Computed values

Within r²SCAN, La₂Ir₂CuSi₃ (lanthanum iridium copper silicide) [Amm2, orthorhombic] is found to have a copper 3d occupation number per atom of 9.7, a barycentre of the filled part of the Cu 3d band referenced to the Fermi energy of -3.56 eV, a silicon 3p occupation number per atom of 2.9 and a barycentre of the filled part of the Si 3p band referenced to the Fermi energy of -3.52 eV.
Within r²SCAN, intermetallic Ba₃Sr₄Sn₄ [Immm, orthorhombic] is found to have a barium 5p occupation number per atom of 6.0, a barium 5p band centre (filled states only, valence band top at zero) of -14.36 eV, a tin 5s occupation number per atom of 1.7, a tin 5s band centre (filled states only, valence band top at zero) of -6.55 eV, a tin 5p occupation number per atom of 4.2 and a tin 5p band centre (filled states only, valence band top at zero) of -1.13 eV.
Within r²SCAN, Al₂AuIr₂MnTi₂ [P-4m2, tetragonal] is found to have a gold 5d occupation number per atom of 9.5, a barycentre of the filled part of the Au 5d band referenced to the Fermi energy of -6.10 eV, an aluminum 3p occupation number per atom of 2.5 and a barycentre of the filled part of the Al 3p band referenced to the Fermi energy of -4.21 eV.
MnNi3Zn4 [Immm] was studied in r²SCAN, where its manganese 3d occupation number per atom equals 5.7, its barycentre of the filled part of the Mn 3d band referenced to the Fermi energy equals -2.96 eV, its nickel 3d occupation number per atom equals 9.0, its barycentre of the filled part of the Ni 3d band referenced to the Fermi energy equals -1.88 eV, its zinc 3d occupation number per atom equals 10 and its barycentre of the filled part of the Zn 3d band referenced to the Fermi energy equals -7.66 eV.
Within r²SCAN, Na₅HfAs₃ (sodium hafnium arsenide) [P2₁/c, monoclinic] is found to have a hafnium 5d occupation number per atom of 2.8, an arsenic 4s occupation number per atom of 1.7, an arsenic 4s band centre (filled states only, valence band top at zero) of -9.52 eV, an arsenic 4p occupation number per atom of 4.4 and an arsenic 4p band centre (filled states only, valence band top at zero) of -1.39 eV.
C₁₈H₂₂N₄O₆ [P-1, triclinic] was studied in r2SCAN+rVV10, where its nitrogen 2p occupation number per atom equals 3.9 and its nitrogen 2p band centre (filled states only, valence band top at zero) equals -4.79 eV.
Within r²SCAN, ScNbZn4 [F-43m] is found to have a scandium 3d occupation number per atom of 2.2, a barycentre of the filled part of the Sc 3d band referenced to the Fermi energy of -1.49 eV, a niobium 4d occupation number per atom of 4.8, a barycentre of the filled part of the Nb 4d band referenced to the Fermi energy of -1.55 eV, a zinc 3d occupation number per atom of 9.9 and a barycentre of the filled part of the Zn 3d band referenced to the Fermi energy of -7.37 eV.
Within r²SCAN, Zr3As2P [Immm] is found to have a phosphorus 3p occupation number per atom of 3.8 and a barycentre of the filled part of the P 3p band referenced to the Fermi energy of -4.35 eV.
Within r²SCAN, Hf₂ZnN (hafnium zinc nitride) [P6₃/mmc, hexagonal] is found to have a hafnium 5d occupation number per atom of 2.9, a barycentre of the filled part of the Hf 5d band referenced to the Fermi energy of -2.70 eV, a zinc 3d occupation number per atom of 9.9, a barycentre of the filled part of the Zn 3d band referenced to the Fermi energy of -6.93 eV, a nitrogen 2p occupation number per atom of 4.1 and a barycentre of the filled part of the N 2p band referenced to the Fermi energy of -5.68 eV.
intermetallic FeCo₇ [Immm, orthorhombic] was studied in r²SCAN, where its iron 3d occupation number per atom equals 6.7, its barycentre of the filled part of the Fe 3d band referenced to the Fermi energy equals -3.40 eV, its cobalt 3d occupation number per atom equals 7.7 and its barycentre of the filled part of the Co 3d band referenced to the Fermi energy equals -3.25 eV.
Within r²SCAN, H₂N₃Ti₅ [R-3m, rhombohedral] is found to have a titanium 3d occupation number per atom of 2.7, a barycentre of the filled part of the Ti 3d band referenced to the Fermi energy of -2.77 eV, a nitrogen 2p occupation number per atom of 4.2, a barycentre of the filled part of the N 2p band referenced to the Fermi energy of -5.50 eV, a hydrogen 1s occupation number per atom of 1.2 and a barycentre of the filled part of the H 1s band referenced to the Fermi energy of -6.58 eV.
Within r²SCAN, Cu5Au2Ga [I4/mmm] is found to have a gallium 4p occupation number per atom of 2.9 and a barycentre of the filled part of the Ga 4p band referenced to the Fermi energy of -4.05 eV.
AgInF₄ (silver indium fluoride) [Cmmm, orthorhombic] was studied in r²SCAN, where its silver 4d occupation number per atom equals 9.9, its silver 4d band centre (filled states only, valence band top at zero) equals -0.74 eV, its indium 5s occupation number per atom equals 0.4, its indium 5s band centre (filled states only, valence band top at zero) equals -6.85 eV, its indium 5p occupation number per atom equals 0.5 and its indium 5p band centre (filled states only, valence band top at zero) equals -5.23 eV.
Pb₂WF₈ (lead tungsten fluoride) [P-1, triclinic] was studied in r2SCAN+U+rVV10, where its lead 6s occupation number per atom equals 1.9, its lead 6s band centre (filled states only, valence band top at zero) equals -5.93 eV, its lead 6p occupation number per atom equals 0.7, its lead 6p band centre (filled states only, valence band top at zero) equals -4.90 eV, its tungsten 5d occupation number per atom equals 3.3 and its tungsten 5d band centre (filled states only, valence band top at zero) equals -3.85 eV.
Within r²SCAN, Cr4AsP3 [Pmm2] is found to have a phosphorus 3p occupation number per atom of 3.8 and a barycentre of the filled part of the P 3p band referenced to the Fermi energy of -3.82 eV.
Within r2SCAN+rVV10, GaInS₃TeZn [P1, triclinic] is found to have a zinc 3d occupation number per atom of 10, a zinc 3d band centre (filled states only, valence band top at zero) of -6.42 eV, an indium 5s occupation number per atom of 1.0, an indium 5s band centre (filled states only, valence band top at zero) of -6.17 eV, an indium 5p occupation number per atom of 1.6 and a gallium 4s occupation number per atom of 1.0.
Within r²SCAN, Li₁₂UN₆ (lithium uranium nitride) [R-3, rhombohedral] is found to have a uranium 6d occupation number per atom of 2.2, a uranium 6d band centre (filled states only, valence band top at zero) of -2.58 eV, a uranium 5f occupation number per atom of 2.7, a uranium 5f band centre (filled states only, valence band top at zero) of -1.06 eV, a nitrogen 2p occupation number per atom of 4.5 and a nitrogen 2p band centre (filled states only, valence band top at zero) of -1.42 eV.
Within r²SCAN, intermetallic V₆CrGa [Amm2, orthorhombic] is found to have a gallium 4p occupation number per atom of 2.8 and a barycentre of the filled part of the Ga 4p band referenced to the Fermi energy of -2.96 eV.
Within r²SCAN, ordered Sc₁.₅Al₀.₅N [P6₃/mmc, hexagonal] is found to have a scandium 3d occupation number per atom of 1.6, a barycentre of the filled part of the Sc 3d band referenced to the Fermi energy of -2.86 eV, an aluminum 3p occupation number per atom of 2.4, a barycentre of the filled part of the Al 3p band referenced to the Fermi energy of -2.05 eV, a nitrogen 2p occupation number per atom of 4.2 and a barycentre of the filled part of the N 2p band referenced to the Fermi energy of -3.94 eV.
Within r2SCAN+rVV10, B₂Fr₂S₅ [Cmcm, orthorhombic] is found to have a boron 2p occupation number per atom of 2.3, a sulfur 3p occupation number per atom of 4.5 and a sulfur 3p band centre (filled states only, valence band top at zero) of -2.74 eV.
Within r²SCAN, Tb₄Ir₇Ge₆ (terbium iridium germanide) [Im-3m, cubic] is found to have a germanium 4p occupation number per atom of 2.9 and a barycentre of the filled part of the Ge 4p band referenced to the Fermi energy of -3.72 eV.
Within r²SCAN, AgGe₂S₁₄Y₆ [P1, triclinic] is found to have a sulfur 3p occupation number per atom of 4.7 and a sulfur 3p band centre (filled states only, valence band top at zero) of -2.59 eV.
Within r²SCAN, FeNbN (iron niobium nitride) [P4/nmm, tetragonal] is found to have an iron 3d occupation number per atom of 6.7, a barycentre of the filled part of the Fe 3d band referenced to the Fermi energy of -2.67 eV, a niobium 4d occupation number per atom of 3.6, a barycentre of the filled part of the Nb 4d band referenced to the Fermi energy of -4.13 eV, a nitrogen 2p occupation number per atom of 4.1 and a barycentre of the filled part of the N 2p band referenced to the Fermi energy of -5.88 eV.
intermetallic TiMnPt₂ [P4/mmm, tetragonal] was studied in r²SCAN, where its titanium 3d occupation number per atom equals 2.8, its barycentre of the filled part of the Ti 3d band referenced to the Fermi energy equals -2.56 eV, its manganese 3d occupation number per atom equals 5.6, its barycentre of the filled part of the Mn 3d band referenced to the Fermi energy equals -2.88 eV, its platinum 5d occupation number per atom equals 9.0 and its barycentre of the filled part of the Pt 5d band referenced to the Fermi energy equals -4.15 eV.
Tl₃CuF₆ (thallium copper fluoride) [I4/mmm, tetragonal] was studied in r2SCAN+U, where its fluorine 2p occupation number per atom equals 5.6 and its fluorine 2p band centre (filled states only, valence band top at zero) equals -4.42 eV.
Within r2SCAN+rVV10, C₆H₄Cl₂N₂NiO [P2/c, monoclinic] is found to have a nitrogen 2p occupation number per atom of 3.2, a nitrogen 2p band centre (filled states only, valence band top at zero) of -5.63 eV, a hydrogen 1s occupation number per atom of 0.7, a hydrogen 1s band centre (filled states only, valence band top at zero) of -5.93 eV, a chlorine 3p occupation number per atom of 5.6 and a chlorine 3p band centre (filled states only, valence band top at zero) of -2.08 eV.
RbBiCu₂F₈ (rubidium bismuth copper fluoride) [I422, tetragonal] was studied in r2SCAN+U, where its rubidium 4p occupation number per atom equals 6.0, its rubidium 4p band centre (filled states only, valence band top at zero) equals -7.18 eV, its bismuth 6s occupation number per atom equals 1.9, its bismuth 6s band centre (filled states only, valence band top at zero) equals -6.97 eV, its bismuth 6p occupation number per atom equals 0.9 and its bismuth 6p band centre (filled states only, valence band top at zero) equals -3.98 eV.
Within r²SCAN, RhPdPtSb (rhodium palladium platinum antimonide) [P4/nmm, tetragonal] is found to have a rhodium 4d occupation number per atom of 8.5, a barycentre of the filled part of the Rh 4d band referenced to the Fermi energy of -2.55 eV, a palladium 4d occupation number per atom of 9.4, a barycentre of the filled part of the Pd 4d band referenced to the Fermi energy of -2.83 eV, a platinum 5d occupation number per atom of 9.1 and a barycentre of the filled part of the Pt 5d band referenced to the Fermi energy of -3.40 eV.
Within r²SCAN, intermetallic Sr₂PtAu [Amm2, orthorhombic] is found to have a platinum 5d occupation number per atom of 9.5, a barycentre of the filled part of the Pt 5d band referenced to the Fermi energy of -2.50 eV, a gold 5d occupation number per atom of 9.8 and a barycentre of the filled part of the Au 5d band referenced to the Fermi energy of -4.87 eV.
Within r2SCAN+U+rVV10, CsTi₂Br₇ (cesium titanium bromide) [P2₁/m, monoclinic] is found to have a cesium 5p occupation number per atom of 6.0, a cesium 5p band centre (filled states only, valence band top at zero) of -7.35 eV, a titanium 3d occupation number per atom of 2.5, a titanium 3d band centre (filled states only, valence band top at zero) of -1.91 eV, a bromine 4p occupation number per atom of 5.4 and a bromine 4p band centre (filled states only, valence band top at zero) of -2.36 eV.
C₁₄H₁₂CuN₆O₂S₂ [P-1, triclinic] was studied in r2SCAN+rVV10, where its copper 3d occupation number per atom equals 9.2, its copper 3d band centre (filled states only, valence band top at zero) equals -2.75 eV, its carbon 2p occupation number per atom equals 2.4, its carbon 2p band centre (filled states only, valence band top at zero) equals -5.47 eV, its oxygen 2p occupation number per atom equals 4.7 and its oxygen 2p band centre (filled states only, valence band top at zero) equals -4.71 eV.
Within r2SCAN+rVV10, C₁₂H₁₂Br₄O₂ [C2/c, monoclinic] is found to have a carbon 2p occupation number per atom of 2.7, a carbon 2p band centre (filled states only, valence band top at zero) of -5.21 eV, a hydrogen 1s occupation number per atom of 0.7, a hydrogen 1s band centre (filled states only, valence band top at zero) of -5.55 eV, an oxygen 2p occupation number per atom of 4.3 and an oxygen 2p band centre (filled states only, valence band top at zero) of -3.62 eV.